Computed values

Crystal; Space group; Case; Method; Result; measured
cubic Y2Se3; Ia-3; -; DFT-HSE06; "computed lowest direct bandgap 2.66 eV; mass density 4.75 g/cc; E_hull (compound itself excluded from the hull) 16 meV atom⁻¹"; Y2Se3 (Fddd): density = 5.13 g/cm³
Sr3Al2O6; R-3m; -; r2SCAN+rVV10; electron band mass 0.43 m_0; -
orthorhombic Na4AsO5H; Pnma; -; r2SCAN+rVV10; net magnetization 0.00 μB per atom; -
(110) tetragonal Sc2TeO6 surface; P42/mnm; -; DFT-r2SCAN; surface energy 1.20 J/m²; -
Cd4TeS3; I-42m; (102) surface; r2SCAN+rVV10; surface energy 0.49 J/m²; -
(11-22) trigonal BaGeTeO6 surface; P312; -; DFT-r2SCAN; valence band maximum below the vacuum level 6.57 eV; -
(221) tetragonal Be2AuTi2 surface; P4/mbm; -; DFT-r2SCAN; surface energy 2.50 J/m²; -
monoclinic In2S5; C2/m; -; r2SCAN+rVV10; K0 23 GPa; -
rhombohedral BeZn3S4; R3m; -; r2SCAN+rVV10; volume per atom 18.1 A^3/atom; -
monoclinic ReLi3N3; P21/c; -; DFT-r2SCAN; formation energy per atom -0.66 eV atom⁻¹; -
monoclinic RhY2Si2; C2/m; -; r2SCAN+rVV10; volume per atom 19.5 A^3/atom; -
orthorhombic GaGd3O6; Cmc21; -; r2SCAN+rVV10; "modulus of elasticity in shear 63 GPa; tensile modulus 166 GPa"; -